Simulation summary

When ZnMnGa4Se8 (space group C2, No. 5) is calculated with r2SCAN+rVV10, the cV(298 K) is 0.319 J g⁻¹ K⁻¹.
We ran r2SCAN meta-GGA on CdSiP2 (space group I-42d) and found that its cV(298 K) is 0.419 J g⁻¹ K⁻¹.